Simulation summary

the (100) Ag₂Si₂Sr surface [I4/mmm] (6.6 Å thick) was studied in vdW-DF-C09, where its WF equals 3.63 eV.
the (0001) Mo₂Nb surface [P3̄m1] (8.4 Å thick) was studied in rVV10, where its WF equals 4.24 eV.